Simulation summary

compound, space group, theory, result
Ca2B2O5, "P2_1/c, #14", r2SCAN, density of states effective mass for electrons 0.54 mₑ; effective density of states in the conduction band at 300 K 9.8e+18 cm^-3; energy separation to the next conduction band 0.40 eV; hole effective mass mp* 3.6 mₑ; DOS effective mass m*_DOS (holes) 6.2 mₑ; valence band effective density of states Nv at 300 K 3.9e+20 cm^-3
PbTiO3, "C2/c, #15", r2SCAN, density of states effective mass for electrons 3.1 mₑ; effective density of states in the conduction band at 300 K 1.4e+20 cm^-3; energy separation to the next conduction band 0.04 eV; hole effective mass mp* 1.5 mₑ; DOS effective mass m*_DOS (holes) 2.8 mₑ; valence band effective density of states Nv at 300 K 1.2e+20 cm^-3
CsCdUI6, "P312, #149", r2SCAN+U, density of states effective mass for electrons 0.63 mₑ; effective density of states in the conduction band at 300 K 1.3e+19 cm^-3; energy separation to the next conduction band of the same spin 0.97 eV; opposite-spin CB edge relative to the overall CB minimum 0.11 eV; DOS effective mass m*_DOS (holes) 22 mₑ; valence band effective density of states Nv at 300 K 2.5e+21 cm^-3
TlCu2PdCl8, "P-1, #2", r2SCAN+rVV10, density of states effective mass for electrons 9.8 mₑ; effective density of states in the conduction band at 300 K 7.7e+20 cm^-3; energy separation to the next conduction band of the same spin 0.14 eV; hole effective mass mp* 2.3 mₑ; DOS effective mass m*_DOS (holes) 2.7 mₑ; valence band effective density of states Nv at 300 K 1.1e+20 cm^-3